| Compound | Symmetry | System | Functional | Remark | Equilibrium activation energy for diffusion by the Zr vacancy mechanism, relative to its most stable site (Zr-rich limit) [eV] | Si-rich equilibrium activation enthalpy of diffusion via V_Zr, with its most stable site as the zero of energy [eV] |
|---|---|---|---|---|---|---|
| ZrSi₂ (zirconium disilicide) | #63 | dissolved W, rich limits set by the pure elements or spontaneous vacancies, ignoring other compounds | DFT (r2SCAN) | this method missed its lab check; this route is in doubt | 8.46 | 5.88 |